DFT results

At the r2SCAN-D4//ωB97X-D3(BJ) level, gaseous Mo(NtBu)(NH2)2 (name: diamido(tert-butylimido)molybdenum) (remark: a ground state's spin is unsure) shows an electronic energy of the triplet relative to the singlet of -0.14 eV.
According to B2GP-PLYP-D3(BJ)//ωB97X-D3(BJ), gaseous Ru(allyl)(CO)⁺ (singlet, cation of: (allyl)(carbonyl)ruthenium) has an electronic energy of the triplet relative to the singlet of 0.52 eV.
According to r2SCAN-D4//ωB97X-D3(BJ), gaseous ZrCl2(OEt)⁻ (singlet, anion of: dichloro(ethoxo)zirconium) has an electronic energy of the triplet relative to the singlet of 0.05 eV.
According to B2GP-PLYP-D3(BJ)//ωB97X-D3(BJ), gaseous HfEtCl (name: chloro(ethyl)hafnium) (remark: the spin-orbit correction may lower a closed shell slightly too much) has an electronic energy of the triplet relative to the singlet of 0.54 eV.
According to PBE0-D3(BJ)//ωB97X-D3(BJ), gaseous RuCl2Br2 (name: dibromodichlororuthenium) has an electronic energy of the triplet relative to the singlet of 0.16 eV and an electronic energy of the quintet relative to the singlet of 0.09 eV.
At the r2SCAN-D4//ωB97X-D3(BJ) level, gaseous MoO2(OMe)⁻ (singlet, anion of: methoxodioxomolybdenum) shows an electronic energy of the triplet relative to the singlet of 0.15 eV.
According to B2GP-PLYP-D3(BJ)//ωB97X-D3(BJ), gaseous HfCp2F⁻ (singlet, anion of: bis(cyclopentadienyl)fluorohafnium) has an electronic energy of the triplet relative to the singlet of 0.78 eV.
At the ωB97M-V//ωB97X-D3(BJ) level, gaseous IrCl2Br2⁺ (singlet, cation of: dibromodichloroiridium) shows an electronic energy of the triplet relative to the singlet of 0.40 eV.
At the r2SCAN-D4//ωB97X-D3(BJ) level, gaseous Ru(CO)(PF3) (name: carbonyl(trifluorophosphine)ruthenium) (remark: a ground state's spin is unsure) shows an electronic energy of the triplet relative to the singlet of 0.14 eV.
At the B2GP-PLYP-D3(BJ)//ωB97X-D3(BJ) level, gaseous Ta(NMe2)2⁺ (singlet, cation of: bis(dimethylamido)tantalum) (remark: a ground state's spin is unsure) shows an electronic energy of the triplet relative to the singlet of 0.01 eV.
At the ωB97M-V//ωB97X-D3(BJ) level, gaseous VI4⁺ (singlet, cation of: vanadium tetraiodide) shows an electronic energy of the triplet relative to the singlet of 0.36 eV.
At the B2GP-PLYP-D3(BJ)//ωB97X-D3(BJ) level, gaseous In(NMe2)2⁺ (singlet, cation of: bis(dimethylamido)indium) (remark: a ground state's spin is unsure) shows an electronic energy of the triplet relative to the singlet of 0.23 eV.
According to ωB97M-V//ωB97X-D3(BJ), gaseous TaCl2(OEt) (name: dichloro(ethoxo)tantalum) (remark: spin-contaminated) has an electronic energy of the triplet relative to the singlet of 0.17 eV.
According to PBE0-D3(BJ)//ωB97X-D3(BJ), gaseous Nb(OH)4⁻ (singlet, anion of: tetrahydroxoniobium) has an electronic energy of the triplet relative to the singlet of 0.07 eV.
At the B2GP-PLYP-D3(BJ)//ωB97X-D3(BJ) level, gaseous IrO(OH)2⁺ (singlet, cation of: dihydroxooxoiridium) shows an electronic energy of the triplet relative to the singlet of 0.81 eV.
At the B2GP-PLYP-D3(BJ)//ωB97X-D3(BJ) level, gaseous WHCl4⁺ (singlet, cation of: tetrachlorohydridotungsten) shows an electronic energy of the triplet relative to the singlet of 0.89 eV.
According to ωB97M-V//ωB97X-D3(BJ), gaseous MoH(CO)3⁺ (singlet, cation of: tricarbonylhydridomolybdenum) has an electronic energy of the triplet relative to the singlet of 0.27 eV.
According to B2GP-PLYP-D3(BJ)//ωB97X-D3(BJ), gaseous Ir(CO)(PF3)⁺ (singlet, cation of: carbonyl(trifluorophosphine)iridium) has an electronic energy of the triplet relative to the singlet of 0.70 eV.
According to ωB97M-V//ωB97X-D3(BJ), gaseous Rh(CO)2⁺ (singlet, cation of: dicarbonylrhodium) (remark: a ground state's spin is unsure) has an electronic energy of the triplet relative to the singlet of -0.08 eV.
According to PBE0-D3(BJ)//ωB97X-D3(BJ), gaseous HfCpCl (name: chloro(cyclopentadienyl)hafnium) (remark: a ground state's spin is unsure) has an electronic energy of the triplet relative to the singlet of 0.03 eV.
According to r2SCAN-D4//ωB97X-D3(BJ), gaseous HfH(NMe2)2⁻ (singlet, anion of: bis(dimethylamido)hydridohafnium) has an electronic energy of the triplet relative to the singlet of 0.20 eV.
According to PBE0-D3(BJ)//ωB97X-D3(BJ), gaseous SnCl(NMe2)2⁺ (singlet, cation of: chlorobis(dimethylamido)tin) (remark: a ground state's spin is unsure) has an electronic energy of the triplet relative to the singlet of -0.10 eV.
According to r2SCAN-D4//ωB97X-D3(BJ), gaseous OsO3F⁻ (singlet, anion of: fluorotrioxoosmium) has an electronic energy of the triplet relative to the singlet of 0.35 eV.
According to r2SCAN-D4//ωB97X-D3(BJ), gaseous ReO2Cl (name: chlorodioxorhenium) has an electronic energy of the triplet relative to the singlet of 0.31 eV.
According to r2SCAN-D4//ωB97X-D3(BJ), gaseous Hf(OH)⁺ (singlet, cation of: hydroxohafnium) has an electronic energy of the triplet relative to the singlet of 0.16 eV.
At the ωB97M-V//ωB97X-D3(BJ) level, gaseous Hf(MeCp)Me (name: methyl(methylcyclopentadienyl)hafnium) (remark: spin-contaminated) shows an electronic energy of the triplet relative to the singlet of 0.27 eV.
According to B2GP-PLYP-D3(BJ)//ωB97X-D3(BJ), gaseous Rh(O2CH)2⁺ (singlet, cation of: bis(formato)rhodium) (remark: a ground state's spin is unsure) has an electronic energy of the triplet relative to the singlet of 0.01 eV.
At the ωB97M-V//ωB97X-D3(BJ) level, gaseous HfCl⁺ (singlet, cation of: hafnium monochloride) (remark: spin-contaminated) shows an electronic energy of the triplet relative to the singlet of 0.36 eV.
According to r2SCAN-D4//ωB97X-D3(BJ), gaseous PtCp(OH) (name: (cyclopentadienyl)(hydroxo)platinum) has an electronic energy of the triplet relative to the singlet of 0.41 eV.
At the PBE0-D3(BJ)//ωB97X-D3(BJ) level, gaseous SeOF⁻ (singlet, anion of: fluorooxoselenium) shows an electronic energy of the triplet relative to the singlet of 0.26 eV.
According to ωB97M-V//ωB97X-D3(BJ), gaseous ScMe2⁻ (singlet, anion of: dimethylscandium) has an electronic energy of the triplet relative to the singlet of 0.44 eV.
According to r2SCAN-D4//ωB97X-D3(BJ), gaseous MoO2(NEtMe)⁻ (singlet, anion of: (ethylmethylamido)dioxomolybdenum) has an electronic energy of the triplet relative to the singlet of 0.30 eV.